Calculated properties

GFN1-xTB (tight binding) predicts that ordered GaP₀.₅As₀.₂₅Sb₀.₂₅ in P4̄2m has a bulk modulus B0 of 63 GPa.
LDA (VWN) predicts that MoSeTe in R3m has a mh* (harmonic average over directions) of 1.069 m_e.